| Crystal | Space group | System | Theory | Remark | Result |
|---|---|---|---|---|---|
| substrate-free HfO₂ film with a thickness of 6 cation layers, cut parallel to the (001) plane of the polar Pca21 crystal | - | clean slab at +1.5% equibiaxial strain, polar axis along [001], surfaces named for the initial (as-cut) polarization direction | LDA on r2SCAN+rVV10 geometries | not checked against measurements | E_rel of the parent bulk at equal strain (ref. unstrained bulk m-phase, P21/c) 92.3 meV per cation |
| wurtzite Al0.75Sc0.25N with La on 16.7% of the cation sites | - | (0001) film at -3% biaxial strain, one quasi-random Al28Sc12La8N48 cell, single domain | LDA | not checked against measurements | piezoelectric coefficient e33 1.29 C/m²; piezoelectric coefficient e31 -0.91 C/m²; piezoelectric coefficient e15 -0.98 C/m²; substrate-clamped piezoelectric coefficient (e31,f) -1.50 C/m² |
| reaction Ta(N(CH3)2)2* + H* → Ta(N(CH3)2)* + HN(CH3)2* on Al-terminated Al3Ta(110) | - | - | harmonic transition-state theory on r2SCAN+rVV10//rev-vdW-DF2 | the same calculation in rev-vdW-DF2 missed its lab check on barriers; the saddle is only one stage's, and another may be higher; DFT didn't follow the whole path | log10 of the forward rate coefficient in s⁻¹ per surface site at 200 °C, for unit coverages of the reactants -0.7; log10 of the forward rate coefficient in s⁻¹ per surface site at 300 °C, for unit coverages of the reactants 1.9; log10 of the forward rate coefficient in s⁻¹ per surface site at 400 °C, for unit coverages of the reactants 3.8; log10 of the reverse reaction rate per site in s⁻¹ at unit coverages and 300 °C 4.7 |
| O-site N in amorphous In-Ga mixed oxide ([In]:[Ga] = 1:2) | - | O site, d(O–Ga) = 1.89, 2.10 Å and d(O–In) = 2.21, 2.24 Å in the defect-free cell, EF = E_CBM, chemical potentials from ½N₂ and ½O₂ | HISS | a learned potential made the glass; not checked against measurements, and a related check on crystals missed; one site in one model | energy of formation for charge state +1 5.75 eV; energy of formation for charge state -1 3.26 eV |
| macedonite (lead titanium oxide) | - | point defect F_O, lattice site of multiplicity 1 and Wyckoff letter b, bonded to 1 Ti, bond lengths averaging 1.76 Å | DD-RSH-CAM | - | minimum F–Ti interatomic distance in charge state +1 1.87 Å; off-center distance of the F dopant, charge state +1 0.21 Å; minimum F–Ti interatomic distance in charge state 0 1.99 Å; off-center distance of the F dopant, charge state 0 0.04 Å |
| cerium-doped Hf₀.₅Zr₀.₅O₂, monoclinic P21/c polymorph, 6.25% cation-site doping | - | coherent with the (111) plane of the polar phase at 0% biaxial strain, in its own most stable orientation, one SQS supercell (Hf₁₅Zr₁₅Ce₂O₆₄) | PBEsol | not checked against measurements; the monoclinic phase is strongly distorted | energy relative to the polar orthorhombic Pca2_1 film 36.5 meV per formula unit |
| low-density a-InGaZnO₄ (5.24 g/cm³) with interstitial O | - | at a site where it rests at charge 0 as a peroxide ion, with O bonded to Ga at 1.87 Å, Zn at 2.11 Å, and O bonded to Ga at 1.91 Å, In at 2.54 Å | HSE06 (relaxed in HSE06) | a learned potential made the glass; not checked against measurements, and a related check on crystals missed; one site in one model; a lower form of another sort isn't counted | charge-state transition level (-/0) under the CBM 0.71 eV; charge-state transition level (2-/-) under the CBM 1.72 eV; charge-state transition level (-/0) referenced to the VBM 1.68 eV; charge-state transition level (2-/-) referenced to the VBM 0.67 eV |
| CH₃NCH₂ surface species on C54-TiSi₂(131) with Si and Ti in the outermost layer (axis lengths a < b < c) | - | - | optB88-vdW//rev-vdW-DF2 | the same calculation in rev-vdW-DF2 missed its lab check on binding energies | adsorption free energy in the harmonic approximation at 200 °C and 10 Pa -0.80 eV; adsorption free energy in the harmonic approximation at 300 °C and 10 Pa -0.52 eV; adsorption free energy in the harmonic approximation at 400 °C and 10 Pa -0.24 eV |
| the gas-phase dissociation TaCl3⁻ → TaCl2 + Cl⁻ | - | - | ωB97M-V//ωB97X-D3(BJ) | not checked against measurements; a ground state's spin is unsure | energy of dissociation at 0 K 2.65 eV |
| β-Si3N4(0001) with 6.0 NH2 and 6.0 NH per nm² | - | reaction N-H* + Si(nPr)Cl3 → N-Si(nPr)Cl2* + HCl (first ligand exchange), 1.50 nm² cell | transition-state theory on ωB97M-V//r2SCAN+rVV10 | r2SCAN+rVV10 missed its lab check on barriers | log₁₀ of the rate of crossing the barrier from the gas, per free site, in s⁻¹, at p = 1 Torr and T = 100 °C -1.6; log₁₀ of the rate of crossing the barrier from the gas, per free site, in s⁻¹, at p = 1 Torr and T = 200 °C -1.4; log₁₀ of the rate of crossing the barrier from the gas, per free site, in s⁻¹, at p = 1 Torr and T = 300 °C -1.3; log₁₀ of the rate of crossing the barrier from the gas, per free site, in s⁻¹, at p = 1 Torr and T = 400 °C -1.2; log10 of the rate constant in s⁻¹ from the adsorbed state at 100 °C 4.4; log10 of the rate constant in s⁻¹ from the adsorbed state at 200 °C 6.0 |
| ruthenium monosilicide | Pm3̄m, No. 221 | fluorine trapped by the ruthenium vacancy, 3 Si and 1 Ru around the F atom, energy to form the vacancy counted, F₂ gas as the F source, removed Ru placed in a pure Ru reservoir | r2SCAN | not checked against measurements | solution energy E_sol excluding zero-point energy 1.60 eV; solution energy E_sol including zero-point energy 1.62 eV |
| transition state in the aqueous cleavage of the Ge-Si bond of GeH(SiH3)2-SiH3 (a cluster model of SiGe) by HF | - | 3 further explicit waters, etchant at 1 mol/L, direct path with no adduct; at this point: Ge-F forms, Ge-Si breaks and 4 H transfers | ωB97M-V/SMD//B3LYP-D4 | - | WBI of the Ge–Si bond to the leaving group 0.18; IAO partial charge of the central Ge 0.43 e; IAO charge on the leaving Si -0.06 e; Ge-F WBO (bond being formed) 0.47 |